First-principles data

[r²SCAN+U+rVV10] MgW2O6 in #31: average volume per atom = 11 A^3/atom
[r²SCANh] ZnAlAsSe in R3m: average volume per atom = 23 A^3/atom